Computed values

According to transition-state theory on rev-vdW-DF2//r2SCAN+rVV10, the reaction O-H* + Mo(NMe2)4 → O-Mo(NMe2)3* + HNMe2 (Mo(NMe2)4 = tetrakis(dimethylamido)molybdenum) at a full inhibitor layer of bis(dimethylamino)dimethylsilane (bound by SiMe2(NMe2)2 + H* → SiC4H12N* + C2H7N; 2.1 per nm²), less one molecule per cell, on amorphous SiO2 with 4.1 OH per nm² (1.45 nm² cell, gas at 10 Pa) (remark: not checked against measurements; one patch of a glass that a learned potential made; the reference layer relaxed to a lower form; the slab has a lower form; with estimated vibrations) has an Arrhenius activation energy of the surface reaction starting from the adsorbed state at 250 °C of 0.50 eV, a log10 of the first-order rate constant for reaction of the adsorbed species, in s⁻¹, at 250 °C of 6.3, a log10 of the reverse rate constant in s⁻¹ at 250 °C of 8.7 and a log10 of the reactive uptake coefficient at 250 °C of -7.1.
At the transition-state theory on optB88-vdW//r2SCAN+rVV10 level, the reaction [C3H7O]* + MoO2Cl2 → Cl* + [C3H7O]MoO2Cl at a full inhibitor layer of isopropanol (bound by iPrOH → C3H7O* + ½ H2; 5.0 per nm²), less one molecule per cell, on clean (100) surface of TiN (surface cell area 1.78 nm², p = 10 Pa) (remark: not checked against measurements; with estimated vibrations) shows an Arrhenius activation energy of the surface reaction starting from the adsorbed state at 400 °C of 0.59 eV, a log10 of the first-order rate constant for reaction of the adsorbed species, in s⁻¹, at 400 °C of 8.8 and a log10 of the reactive uptake coefficient at 400 °C of 0.0.
According to transition-state theory on optB88-vdW//r2SCAN+rVV10, the reaction [C2H3O2]* + Ru(acac)2(CO)2 → [C2H3O2]Ru(acac)2(CO)* + CO (Ru(acac)2(CO)2 = bis(acetylacetonato)dicarbonylruthenium) at a full inhibitor layer of acetic acid (bound by AcOH → C2H3O2* + ½ H2; 7.6 per nm²) on clean ruthenium (0001) surface (surface cell area 1.57 nm², p = 10 Pa) (remark: not checked against measurements; a higher saddle may lie on the way; from a constrained structure, not a true saddle; with estimated vibrations) has an Arrhenius activation energy of the surface reaction starting from the adsorbed state at 250 °C of 2.52 eV, a log10 of the first-order rate constant for reaction of the adsorbed species, in s⁻¹, at 250 °C of -12.9, a log10 of the reverse rate constant in s⁻¹ at 250 °C of 1.3 and a log10 of the reactive uptake coefficient at 250 °C of -25.9.
At the transition-state theory on r2SCAN+rVV10 level, the reaction O-H* + MoCl5 → O-MoCl4* + HCl at a full inhibitor layer of (dimethylamino)trimethylsilane (bound by SiMe3(NMe2) + H* → SiC3H9* + C2H7N; 3.1 per nm²), less one molecule per cell, on hydroxylated monoclinic HfO2(-111) slab with a terminal OH density of 2.3 nm⁻² and a bridging OH density of 2.3 nm⁻² (surface cell area 1.31 nm², p = 10 Pa) (remark: not checked against measurements; from a constrained structure, not a true saddle; the reference layer relaxed to a lower form; with estimated vibrations) shows an Arrhenius activation energy of the surface reaction starting from the adsorbed state at 400 °C of 0.54 eV, a lg(A/s⁻¹) for the forward reaction of the adsorbed reactant, T = 400 °C of 15.0, a log10 of the first-order rate constant for reaction of the adsorbed species, in s⁻¹, at 400 °C of 11.0 and a log10 of the reactive uptake coefficient at 400 °C of -0.2.
According to transition-state theory on rev-vdW-DF2//r2SCAN+rVV10, the reaction [C6H6N]* + TiBr4 → Br* + [C6H6N]TiBr3 at a full inhibitor layer of aniline (bound by aniline → C6H6N* + ½ H2; 5.4 per nm²), less one molecule per cell, on clean copper (111) surface (surface cell area 1.48 nm², p = 10 Pa) (remark: not checked against measurements; a lower path may exist; from a constrained structure, not a true saddle; the top may be a constrained point on the way into the layer; with estimated vibrations) has an Arrhenius activation energy of the surface reaction starting from the adsorbed state at 400 °C of 1.59 eV, a log10 of the first-order rate constant for reaction of the adsorbed species, in s⁻¹, at 400 °C of 0.8 and a log10 of the reactive uptake coefficient at 400 °C of -14.0.